First-principles data

compound	system	method	remark	result
wurtzite CoO(0001) with 5.7 bridging OH per nm² (a model of cobalt's native oxide)	tetrakis(ethylmethylamido)hafnium adsorbed, 1.40 nm² cell	r²SCAN+rVV10	includes a rearrangement of the surface	minimum Hf(molecule)–O(surface) distance 2.23 angstrom; minimum N(molecule)–Co(surface) distance 2.09 angstrom; maximum relative elongation of the molecule's Hf–N bonds on adsorption 11 %; net Bader charge on the adsorbed molecule 0.11 e
La-doped m-ZrO$_{2}$ (P21/c), 6.25 cat% La, with 1.56% compensating O vacancies	coherent with the (001) plane of the polar phase at +1% biaxial strain, in its own most stable orientation, one SQS supercell (Zr$_{30}$La$_{2}$O$_{63}$)	r²SCAN+rVV10	not checked against measurements	one third of the trace of the static dielectric tensor at fixed strain 21.4; out-of-plane static permittivity at fixed strain, long axis along the film normal and twofold axis in plane 17.8; orientationally averaged ε$_{∞}$ 4.89; lowest principal static dielectric constant at constant strain 17.5; middle eigenvalue of the static dielectric tensor at fixed strain 23.1; largest principal static ε$_{r}$ at constant strain 23.5